Task: estimate the BEEF-vdW result for hexagonal HgCdSSe (P6_3mc, hexagonal).
Answer: lowest zone-center optical phonon frequency (negative if imaginary) 18.74 1/cm

Q: What does BLYP give for rhombohedral NaYBi2O6 (R3, rhombohedral)?
A: The formation enthalpy is -1.8 eV atom⁻¹.

Q: What does HSE06+BSE give for Ca4ClF3At4 (I-42m)?
A: The refractive index at λ = 589 nm from the Bethe–Salpeter equation is 2.295.

Task: estimate the r2SCAN result for PbLaAuSeTe2 (Cmcm).
Answer: formation enthalpy -1.0 eV atom⁻¹

Task: estimate the PBEsol result for cubic Mg4ZnCd3Ga4 (P-43m, cubic).
Answer: DOS near E_F (about ±0.4 eV) 0.350 states/eV per atom

Q: What does SevenNet-0+D3(BJ) (machine-learned potential) give for triclinic AgAlCl3Br (P1, triclinic)?
A: The bulk modulus B_0 is 13 GPa.

Q: What does PBEsol give for rhombohedral KNaNb2O6 (R3m, rhombohedral)?
A: The volume per atom is 13 Å³ per atom.

Q: What does TM give for rhombohedral Ti2PtAl3 (R-3m, rhombohedral)?
A: The formation enthalpy is -0.7 eV atom⁻¹.

Q: What does LDA give for tetragonal MgZnO2 (P4/mmm, tetragonal) (-0.5% uniaxial strain along [110])?
A: The volume per atom is 9 Å³ per atom.

Q: What does HSE06 give for MgZn4Te4Se (I-4)?
A: The calculated bandgap is 2.4 eV.

Q: What does MACE-MPA-0 (machine-learned potential) give for tetragonal RuNi8 (I4/mmm, tetragonal)?
A: The arithmetic mean of the Voigt and Reuss shear moduli is 97.89 GPa, the polycrystalline Young's modulus (Hill) is 255.0 GPa, the elastic constant C11 is 369.3 GPa, the elastic constant C12 is 101.6 GPa, the elastic constant C13 is 173.9 GPa and the elastic constant C33 is 300.2 GPa.

Task: estimate the LDA result for cubic CaYAuAg (F-43m, cubic).
Answer: volume per atom 22 Å³ per atom

Task: estimate the r2SCAN result for orthorhombic SnGe5 (Imm2, orthorhombic) (+3% biaxial strain in the (010) plane).
Answer: maximum distance from Ge to its first-shell neighbors 2.672 Å and ε_⊥ (normal to the (010) plane) -1.150 %

Task: estimate the HSE06+D3(BJ) result for monoclinic Ga4TeSe2S (Cm, monoclinic) (remark: doubtful).
Answer: electron effective mass 0.34 m_0

Task: estimate the r2SCAN result for tetragonal Cs2Mg2PAs (P4mm, tetragonal).
Answer: formation enthalpy -0.8 eV atom⁻¹

Task: estimate the EV93 result for cubic SrCa3O4 (Pm-3m, cubic) (+3% biaxial strain in the (001) plane).
Answer: mean high-frequency relative permittivity 3.647, n_avg (long-wavelength limit, mean over directions) 1.910 and birefringence (n_e − n_o) 0.014

Q: What does rev-vdW-DF2 give for monoclinic La6As2PSb3 (C2/m, monoclinic)?
A: The volume per atom is 32 Å³ per atom.

Task: estimate the PBEsol result for tetragonal Mg3BN3 (P4/mmm, tetragonal) (remark: without LO-TO splitting).
Answer: maximum zone-center phonon frequency (no LO-TO splitting) 1744 1/cm

Task: estimate the r2SCAN+D3(BJ) result for trigonal SnPtS2Te2 (P3m1, trigonal) (+2% biaxial strain in the (0001) plane).
Answer: lattice parameter a 3.911 Å, unit-cell edge length c 11.42 Å, theoretical density 6.947 g/cm^3, average nearest-neighbour interatomic distance 2.657 Å, d_min(Te–first shell) 2.665 Å and maximum distance from Te to its first-shell neighbors 2.672 Å

Task: estimate the vdW-DF3-opt1 result for tetragonal V3Cu2 (I4/mmm, tetragonal) (at 6 GPa).
Answer: DOS near E_F (about ±0.2 eV) 0.713 states/eV per atom

Task: estimate the r2SCAN result for trigonal RbMgBiBr6 (P312, trigonal).
Answer: volume per atom 38 Å³ per atom

Task: estimate the HSE06+D3(BJ) result for NbSnS2Se2 (P-6m2).
Answer: DOS near E_F (about ±0.2 eV) 0.437 states/eV per atom

Task: estimate the AM05 result for triclinic RbCdYBr5Cl (P1, triclinic) (+2% uniaxial strain along [001]).
Answer: calculated bandgap 3.4 eV

Q: What does HSE12s give for MnRu2Bi (Immm)?
A: The DOS near E_F (about ±0.4 eV) is 0.322 states/eV per atom, the spin polarisation near the Fermi level is 40.32 % and the highest spin magnetic moment among all atomic sites is 4.407 μ_B.

Q: What does r2SCAN+rVV10 give for orthorhombic Fe5Sn (Cmmm, orthorhombic)?
A: The DOS near E_F (about ±0.2 eV) is 0.571 states/eV per atom, the spin polarisation near the Fermi level is -41.52 % and the highest spin magnetic moment among all atomic sites is 2.883 μ_B.

Q: What does GFN1-xTB (tight binding) give for rhombohedral C9Si (R3m, rhombohedral)?
A: The lowest zone-center optical phonon frequency (negative if imaginary) is 216.5 1/cm.

Task: estimate the MACE-MPA-0 (machine-learned potential) result for Cs2LiAgThO4 (Cm) (on the lattice of Rb2LiAgThO4).
Answer: lowest zone-center optical phonon frequency (negative if imaginary) 49.83 1/cm

Task: estimate the AM05 result for orthorhombic Sr2YScAg4Zn2 (C222, orthorhombic).
Answer: formation enthalpy -0.2 eV atom⁻¹

Task: estimate the SCAN result for orthorhombic InGaTe5 (Cmc2_1, orthorhombic).
Answer: calculated bandgap 0.9 eV

Q: What does HSE06 give for monoclinic Ba2PtI (P2_1/m, monoclinic)?
A: The calculated bandgap is 0.0 eV.

Q: What does vdW-DF2 give for monoclinic Cd2Hg2Se2STe (Pm, monoclinic)?
A: The formation enthalpy is -0.3 eV atom⁻¹.

Measurements on Al2Pt (Fm-3m) find a band gap of 0 eV (a metal, no gap).
Task: estimate the HSE06 result for Al2Pt (I4/mcm).
Answer: calculated bandgap 0.0 eV